{"compound": "PbWO3(SeO3)", "space_group": "P-1", "method": "r²SCAN", "energy above hull (E_hull) [meV per atom]": 0.0, "atomisation energy per atom [eV atom⁻¹]": 5.04, "crystallographic density D_x [g/cm^3]": 7.06, "SOC-corrected formation energy [eV atom⁻¹]": -1.617}
{"compound": "C28H29NO5", "space_group": "P1", "method": "r2SCAN+rVV10 shifted to the HSE06 gap", "long-wavelength refractive index": 1.71, "ε_inf": 2.92, "optical constant n at 589 nm": 1.74, "birefringence Δn at long wavelengths": 0.140, "birefringence (λ = 589 nm)": 0.158, "Abbe number (ν_d)": 28}